Simulation summary

Mn8MoZr3 (#1) | r2SCAN | single-crystal elastic constant C44 76.3 GPa | single-crystal elastic constant C55 74.8 GPa | single-crystal elastic constant C66 78.2 GPa | single-crystal elastic constant C14 -4.9 GPa | single-crystal elastic constant C15 -1.7 GPa | single-crystal elastic constant C16 2.1 GPa
K2PdO6H6 (#148) | r2SCAN | single-crystal elastic constant C11 58.3 GPa | single-crystal elastic constant C12 22.5 GPa | single-crystal elastic constant C13 32.6 GPa | single-crystal elastic constant C33 56.3 GPa | single-crystal elastic constant C44 27.4 GPa | single-crystal elastic constant C14 8.2 GPa
Sn2AgSbSe4 (#10) | r2SCAN+rVV10 | single-crystal elastic constant C44 34.4 GPa | single-crystal elastic constant C55 34.4 GPa | single-crystal elastic constant C66 27.6 GPa | single-crystal elastic constant C15 -18.6 GPa | single-crystal elastic constant C25 13.4 GPa | single-crystal elastic constant C35 -4.5 GPa
Ga8Ni6Si (#148) | r2SCAN | single-crystal elastic constant C15 -5.2 GPa
Mn5As (#65) | r2SCAN | single-crystal elastic constant C11 141 GPa | single-crystal elastic constant C12 48.3 GPa | single-crystal elastic constant C13 60.3 GPa | single-crystal elastic constant C22 104 GPa | single-crystal elastic constant C23 50.8 GPa | single-crystal elastic constant C33 129 GPa
AuAgCa2 (#38) | r2SCAN | single-crystal elastic constant C44 17.3 GPa | single-crystal elastic constant C55 25.2 GPa | single-crystal elastic constant C66 24.8 GPa
Nb2NiO6 (#12) | r2SCAN+U | single-crystal elastic constant C11 313 GPa | single-crystal elastic constant C12 78.6 GPa | single-crystal elastic constant C13 153 GPa | single-crystal elastic constant C22 440 GPa | single-crystal elastic constant C23 91.0 GPa | single-crystal elastic constant C33 322 GPa
Sn2FeCa2 (#12) | r2SCAN | single-crystal elastic constant C11 85.9 GPa | single-crystal elastic constant C12 26.4 GPa | single-crystal elastic constant C13 29.5 GPa | single-crystal elastic constant C22 106 GPa | single-crystal elastic constant C23 27.4 GPa | single-crystal elastic constant C33 98.1 GPa
IrLa3 (#62) | r2SCAN (remark: elastically unstable) | single-crystal elastic constant C44 -3.0 GPa | single-crystal elastic constant C55 18.9 GPa | single-crystal elastic constant C66 18.1 GPa
Fe2Rb4S5 (#2) | r2SCAN+rVV10 | single-crystal elastic constant C24 -1.0 GPa | single-crystal elastic constant C25 -7.0 GPa | single-crystal elastic constant C26 4.0 GPa | single-crystal elastic constant C34 5.5 GPa | single-crystal elastic constant C35 -2.3 GPa | single-crystal elastic constant C36 4.0 GPa
IrNi3Te8 (#12) | r2SCAN+rVV10 | single-crystal elastic constant C44 44.5 GPa | single-crystal elastic constant C55 18.4 GPa | single-crystal elastic constant C66 19.3 GPa | single-crystal elastic constant C15 -1.7 GPa | single-crystal elastic constant C25 8.9 GPa | single-crystal elastic constant C35 -9.9 GPa
RhZnGe (P4/nmm) | r2SCAN | single-crystal elastic constant C11 173 GPa | single-crystal elastic constant C12 171 GPa | single-crystal elastic constant C13 109 GPa | single-crystal elastic constant C33 253 GPa | single-crystal elastic constant C44 69.9 GPa | single-crystal elastic constant C66 123 GPa
Ti3Cs4S14 (#15) | r2SCAN+rVV10 | single-crystal elastic constant C11 48.2 GPa | single-crystal elastic constant C12 12.0 GPa | single-crystal elastic constant C13 16.3 GPa | single-crystal elastic constant C22 37.6 GPa | single-crystal elastic constant C23 15.6 GPa | single-crystal elastic constant C33 39.4 GPa
CoTi4S8 (C2/m) | r2SCAN | single-crystal elastic constant C11 98.6 GPa | single-crystal elastic constant C12 27.4 GPa | single-crystal elastic constant C13 25.0 GPa | single-crystal elastic constant C22 160 GPa | single-crystal elastic constant C23 31.4 GPa | single-crystal elastic constant C33 162 GPa
Be2CdSe3 (#43) | r2SCAN | single-crystal elastic constant C44 45.6 GPa | single-crystal elastic constant C55 45.1 GPa | single-crystal elastic constant C66 25.4 GPa
Cs3KCd2F9 (P-3m1) | r2SCAN | single-crystal elastic constant C11 68.1 GPa | single-crystal elastic constant C12 30.4 GPa | single-crystal elastic constant C13 33.8 GPa | single-crystal elastic constant C33 62.6 GPa | single-crystal elastic constant C44 23.2 GPa | single-crystal elastic constant C14 -5.5 GPa
C13H16N4O3 (#2) | r2SCAN+rVV10 | single-crystal elastic constant C44 10.6 GPa | single-crystal elastic constant C55 8.0 GPa | single-crystal elastic constant C66 10.6 GPa | single-crystal elastic constant C14 -0.3 GPa | single-crystal elastic constant C15 -1.1 GPa | single-crystal elastic constant C16 5.2 GPa
WBa3N3 (#176) | r2SCAN+rVV10 | single-crystal elastic constant C11 75.5 GPa | single-crystal elastic constant C12 23.3 GPa | single-crystal elastic constant C13 38.6 GPa | single-crystal elastic constant C33 101 GPa | single-crystal elastic constant C44 25.8 GPa
SnY4AsSe2 (#10) | r2SCAN+rVV10 | single-crystal elastic constant C46 19.7 GPa
Ga2Au4Zr (#166) | r2SCAN | single-crystal elastic constant C11 181 GPa | single-crystal elastic constant C12 115 GPa | single-crystal elastic constant C13 99.7 GPa | single-crystal elastic constant C33 124 GPa | single-crystal elastic constant C44 24.1 GPa | single-crystal elastic constant C14 -2.9 GPa
Pd5Mg2 (#15) | r2SCAN | single-crystal elastic constant C46 -15.4 GPa
Ti7Cr2O17 (#2) | r2SCAN+U | single-crystal elastic constant C24 25.1 GPa | single-crystal elastic constant C25 23.1 GPa | single-crystal elastic constant C26 -1.0 GPa | single-crystal elastic constant C34 22.4 GPa | single-crystal elastic constant C35 -5.1 GPa | single-crystal elastic constant C36 26.6 GPa
Bi2Te7Cl8 (#2) | r2SCAN+rVV10 | single-crystal elastic constant C11 44.6 GPa | single-crystal elastic constant C12 16.8 GPa | single-crystal elastic constant C13 13.0 GPa | single-crystal elastic constant C22 39.2 GPa | single-crystal elastic constant C23 14.3 GPa | single-crystal elastic constant C33 34.7 GPa
CeCaLi2F8 (#82) | r2SCAN | single-crystal elastic constant C11 108 GPa | single-crystal elastic constant C12 50.7 GPa | single-crystal elastic constant C13 53.5 GPa | single-crystal elastic constant C33 139 GPa | single-crystal elastic constant C44 32.2 GPa | single-crystal elastic constant C66 19.2 GPa
PdRhCr4 (#216) | r2SCAN | single-crystal elastic constant C11 199 GPa | single-crystal elastic constant C12 77.8 GPa | single-crystal elastic constant C44 69.3 GPa
Zn3Sn (P-1) | r2SCAN | single-crystal elastic constant C11 120 GPa | single-crystal elastic constant C12 41.2 GPa | single-crystal elastic constant C13 40.1 GPa | single-crystal elastic constant C22 114 GPa | single-crystal elastic constant C23 38.9 GPa | single-crystal elastic constant C33 70.2 GPa
AlCrMo (#107) | r2SCAN | single-crystal elastic constant C11 292 GPa | single-crystal elastic constant C12 90.2 GPa | single-crystal elastic constant C13 102 GPa | single-crystal elastic constant C33 256 GPa | single-crystal elastic constant C44 114 GPa | single-crystal elastic constant C66 132 GPa
SmRu2CP (Cmcm) | r2SCAN | single-crystal elastic constant C11 275 GPa | single-crystal elastic constant C12 143 GPa | single-crystal elastic constant C13 133 GPa | single-crystal elastic constant C22 388 GPa | single-crystal elastic constant C23 126 GPa | single-crystal elastic constant C33 342 GPa
In4AgPtSr2 (#38) | r2SCAN | single-crystal elastic constant C44 22.1 GPa | single-crystal elastic constant C55 22.5 GPa | single-crystal elastic constant C66 48.7 GPa
Cu3HfSi2 (#12) | r2SCAN | single-crystal elastic constant C11 212 GPa | single-crystal elastic constant C12 122 GPa | single-crystal elastic constant C13 133 GPa | single-crystal elastic constant C22 228 GPa | single-crystal elastic constant C23 106 GPa | single-crystal elastic constant C33 216 GPa
Ag2Pt3Sr (#191) | r2SCAN | single-crystal elastic constant C11 210 GPa | single-crystal elastic constant C12 90.8 GPa | single-crystal elastic constant C13 82.8 GPa | single-crystal elastic constant C33 255 GPa | single-crystal elastic constant C44 44.4 GPa
Sc4SiTeSe2 (#10) | r2SCAN | single-crystal elastic constant C44 60.9 GPa | single-crystal elastic constant C55 57.7 GPa | single-crystal elastic constant C66 51.5 GPa | single-crystal elastic constant C15 -12.9 GPa | single-crystal elastic constant C25 15.2 GPa | single-crystal elastic constant C35 3.5 GPa